First-principles data

CuZr2O5 [I4/m]
functional: DFT-r2SCAN
ρ: 6.18 g/cm3
E_hull (compound itself excluded from the hull): 156 meV per atom
cohesive energy per atom: 6.53 eV atom⁻¹

B4 ZnO, non-spin-polarized
functional: DFT-r2SCAN
ρ: 5.72 g/cm3
cohesive energy per atom: 3.79 eV atom⁻¹
observed: ZnO (P63mc): cohesive energy 728.18 kJ/mol (standard enthalpy of atomisation at 298 K); ZnO (zincite, P63mc): density 5.675 g/cm³ (at STP)

Na3In2 [I213]
functional: DFT-r2SCAN
ρ: 2.99 g/cm3
E_hull (compound itself excluded from the hull): 132 meV per atom
cohesive energy per atom: 1.68 eV atom⁻¹
DOS at the Fermi level: 0.38 per eV per atom

MgMn2NiAs2 [P-4m2]
functional: DFT-r2SCAN
ρ: 5.54 g/cm3
E_hull (compound itself excluded from the hull): 199 meV per atom
cohesive energy per atom: 3.41 eV atom⁻¹
DOS at the Fermi level: 0.06 per eV per atom

Co2GaB [C2/c]
functional: DFT-r2SCAN
ρ: 8.35 g/cm3
E_hull (compound itself excluded from the hull): 59 meV per atom
cohesive energy per atom: 4.80 eV atom⁻¹
DOS at the Fermi level: 0.38 per eV per atom

BiSnGeO5 [I41]
functional: r2SCAN+rVV10
ρ: 8.03 g/cm3
E_hull (compound itself excluded from the hull): 74 meV per atom
cohesive energy per atom: 4.71 eV atom⁻¹

MoAu5P4 [P-1], non-spin-polarized
functional: r2SCAN+rVV10
ρ: 11.20 g/cm3
cohesive energy per atom: 3.97 eV atom⁻¹
DOS at the Fermi level: 0.263 per eV per atom

Co3ZrO5 [P63mc]
functional: r2SCAN+U
ρ: 5.37 g/cm3
E_hull (compound itself excluded from the hull): 79 meV per atom

CrFe3Al8 [P42/mnm]
functional: DFT-r2SCAN
ρ: 4.62 g/cm3
E_hull (compound itself excluded from the hull): 47 meV per atom
cohesive energy per atom: 4.05 eV atom⁻¹
DOS at the Fermi level: 0.06 per eV per atom

Ag2CuO(SeO3) [P-1]
functional: r2SCAN+rVV10
ρ: 6.61 g/cm3
E_hull (compound itself excluded from the hull): 43 meV per atom
cohesive energy per atom: 3.67 eV atom⁻¹

CsNa2SbSe4 [I-42m]
functional: r2SCAN+rVV10
ρ: 3.89 g/cm3
E_hull (compound itself excluded from the hull): 9 meV per atom
cohesive energy per atom: 3.02 eV atom⁻¹

Rh5AuC4 [P21/c]
functional: DFT-r2SCAN
ρ: 9.94 g/cm3
E_hull (compound itself excluded from the hull): 89 meV per atom
cohesive energy per atom: 6.02 eV atom⁻¹
DOS at the Fermi level: 0.87 per eV per atom

PtZrIrS5 [P2/m], non-spin-polarized
functional: r2SCAN+rVV10
ρ: 6.80 g/cm3
cohesive energy per atom: 5.32 eV atom⁻¹
DOS at the Fermi level: 0.029 per eV per atom

MgWAg2 [P2/m]
functional: DFT-r2SCAN
ρ: 10.33 g/cm3
E_hull (compound itself excluded from the hull): 67 meV per atom
cohesive energy per atom: 3.91 eV atom⁻¹
DOS at the Fermi level: 0.34 per eV per atom

Ru3Bi5 [R-3m]
functional: r2SCAN+rVV10
ρ: 10.11 g/cm3
E_hull (compound itself excluded from the hull): 308 meV per atom
cohesive energy per atom: 3.79 eV atom⁻¹
DOS at the Fermi level: 0.81 per eV per atom

Ga2MoO6 [P2/c]
functional: r2SCAN+rVV10
ρ: 5.51 g/cm3
E_hull (compound itself excluded from the hull): 38 meV per atom
cohesive energy per atom: 5.33 eV atom⁻¹